Calculated properties

Within DFT-LDA, Sc substituting for Ta in monoclinic LaTaO4 (space group P21/c) (1 in 4) is found to have a net spin moment of the cell of 2 μB and a largest spin moment on one atom of 0.461 μB. Iron on the niobium site in NbCo2 (space group Fd-3m, No. 227) (1 out of 8) was studied in HSE06 hybrid DFT, where its spin polarisation near the Fermi level equals 7.64 % and its largest spin moment on one atom equals 2.969 μB. Within r2SCAN meta-GGA, the (100) surface plane of WPt3 (space group Pmmn, No. 59) (6.8 Å thick layer) is found to have a mean distance to the nearest neighbour of 2.684 Å, a distance between the film's outermost nuclei of 4.564 Å and a shortest distance between two atoms of 2.601 Å. Lithium on the silicon site in SrSi2-type barium silicide (1 out of 32) was studied in r2SCAN meta-GGA, where its lattice constant a equals 6.750 Å, its mean distance from the doped site to its 3 nearest neighbours equals 2.545 Å and its change in volume per atom equals 0.587 %. Ca4Bi4O8ICl3 (space group Cm, No. 8) was studied in optB88-vdW (remark: doubtful: it includes the strain energy of another functional's geometry), where its formation energy equals -2.32 eV/atom. Bi5Se8 (space group F-43m) was studied in PET-OMat-S (machine-learned potential), where its shear modulus (Hill average) equals 4.93 GPa, its Young's modulus (Hill average) equals 13.90 GPa, its elastic constant C11 equals 31.70 GPa, its elastic constant C12 equals 22.71 GPa, its elastic constant C44 equals 5.24 GPa and its Poisson's ratio (Hill average) equals 0.410. A neutral aluminum-on-cobalt antisite defect (8-fold site) in TiIr2Co3Al2 (space group P-4m2, No. 115) (32-atom simulation cell) was studied in r2SCAN meta-GGA, where its density of states within about 0.4 eV of the Fermi level equals 0.371 states/eV per atom, its spin polarisation near the Fermi level equals 7.42 %, its net spin moment of the cell equals 16 μB and its largest spin moment on one atom equals 2.116 μB. A neutral Mo vacancy in MoFe4Pt (space group F-43m) (24-atom cell) was studied in rMS-RPBEl (remark: doubtful), where its density of states within about 0.4 eV of the Fermi level equals 0.787 states/eV per atom, its spin polarisation near the Fermi level equals -12.72 %, its net spin moment of the cell equals 34.01 μB and its largest spin moment on one atom equals 2.346 μB. Within HSE06 hybrid DFT, a neutral La vacancy (next to 4 Au and 3 Pt) in La4Pt3Au (space group Pmm2) (32-atom cell) is found to have a density of states within about 0.4 eV of the Fermi level of 0.641 states/eV per atom. Within DFT (PBEsol), Hf substituting for Nb in Ta4NbW5 (space group P4/mmm) (1 in 4) is found to have a substitution energy of 0.57 eV. The (110) surface plane of WIr3Co2 (space group C2/m, No. 12) (10.1 Å thick layer) was studied in DFT (PBEsol), where its net magnetic moment equals 0.44 μB/atom. Co2NiPt3Cu8 (space group C2, No. 5) was studied in EAM (force field), where its shear modulus (Hill average) equals 55.55 GPa, its Young's modulus (Hill average) equals 149.9 GPa, its highest zone-centre vibration of the computed cell equals 288.3 cm⁻¹, its energy of mixing from CoPt2Cu4 and CoNi2Cu4 in the Immm structure equals -0.154 meV/atom, its Poisson's ratio (Hill average) equals 0.350 and its longitudinal speed of sound in a polycrystal equals 4.330 km/s. Arsenic on the oxygen site in layered lithium niobite (1 out of 16) was studied in r2SCAN meta-GGA (remark: doubtful), where its mean distance from the doped site to its 6 nearest neighbours equals 2.483 Å. Within DFT-LDA, the (110) surface of SnTe3 (space group P4/mmm) (12.6 Å film) is found to have a surface energy of 0.25 J/m2. Sr2SnF8 (space group C2/m, No. 12) was studied in HSE06 hybrid DFT, where its lattice constant a equals 10.19 Å, its lattice constant b equals 7.714 Å and its lattice constant c equals 4.747 Å. SnGeS2Se2 (space group P21/m) was studied in r2SCAN+rVV10, where its mean spacing of the layers equals 6.052 Å. The (010) surface plane of LuH2O2Cl (space group P21/m, No. 11) (5.2 Å thick layer) was studied in HSE12, where its ionization energy equals 8.63 eV. Within vdW-DF2, the (010) surface plane of CuVO3 (space group Cm, No. 8) (7.8 Å thick layer) (remark: doubtful: it includes the strain energy of another functional's geometry) is found to have a surface energy of 0.83 J/m2. Within rVV10, the (101) surface plane of CaPt2GaSn (space group P4/nmm, No. 129) (7.9 Å thick layer) is found to have a density of states within about 0.2 eV of the Fermi level of 0.513 states/eV per atom. Y3RhPd2Sn3 (space group P-62m) was studied in r2SCAN meta-GGA, where its lattice constant a equals 7.567 Å, its lattice constant c equals 3.891 Å, its density equals 8.078 g/cm³, its mean distance to the nearest neighbour equals 2.863 Å and its shortest distance between two atoms equals 2.752 Å. Within HSE06 hybrid DFT, In4PN3 (space group P63mc, No. 186) (remark: doubtful: it includes the strain energy of another functional's geometry) is found to have an energy of mixing from InN and InP in the P63mc structure of 96.78 meV/atom. The (11-20) surface plane of MoRuGe (space group P-6m2, No. 187) (6.3 Å thick layer) was studied in rev-vdW-DF2 (remark: doubtful: it includes the strain energy of another functional's geometry), where its surface energy equals 2.33 J/m2. A neutral K-on-Cs antisite in CsK2RhO2 (space group I4/mmm) (30-atom cell, from the pure elements) was studied in r2SCAN meta-GGA, where its formation energy equals 0.12 eV. Within PET-OMat-S (machine-learned potential), Y4ZnAl (space group P4/mmm) is found to have a formation energy of -0.26 eV/atom. Within HSE06 hybrid DFT, the (100) surface plane of Ba2IrO4 (space group I4/mmm, No. 139) (8.0 Å thick layer) is found to have a work function of 3.49 eV. A 2D slab of MoReS3Te (space group Pm, No. 6) (2 ML) was studied in r2SCAN meta-GGA (remark: doubtful), where its work function equals 3.87 eV. A neutral vacancy on the nitrogen sublattice in Sc2InN (space group Cmcm, No. 63) (supercell size: 32 atoms, reference: pure elements) was studied in HSE06 hybrid DFT (remark: doubtful: it includes the strain energy of another functional's geometry), where its formation energy equals 4.32 eV. Within r2SCAN meta-GGA, the (100) surface of Y3Ni2Si2 (space group Immm) (4.0 Å film) is found to have a work function of 3.51 eV. A (101) film of WGe2 (about 12 Å thick, with Si for the outermost Ge) was studied in r2SCAN meta-GGA, where its work function equals 5.11 eV. Within HSEsol, Ir7NiSn4 (space group C2/m) is found to have a calculated band gap of 0.00 eV. Within DFT (PBEsol), MgGaVS3Se (space group Cm, No. 8) is found to have a volume of 22.9 Å³/atom. Within PBEsol+DMFT, diiron silicide (Fe2Si) (space group P-3m1, No. 164) is found to have a largest lasting moment of a d shell in the paramagnet of 2.298 μB and a largest instantaneous moment of a d shell of 2.570 μB.